Computed values

When La3Ni2N6 [I4/mmm] is calculated with PET-OMat-S (machine-learned potential), the ΔHf is -0.56 eV atom⁻¹.

When the Ta-Ru-Pt compound TaRuPt4 [F-43m] is calculated with PBEsol, the spin polarization ratio near the Fermi energy is 4.35 %, the polycrystalline shear modulus in the Voigt-Reuss-Hill approximation is 119.7 GPa, the E_Hill is 313.4 GPa, the elastic stiffness constant C11 is 408.9 GPa, the elastic stiffness constant C12 is 205.6 GPa and the elastic stiffness constant C44 is 133.5 GPa.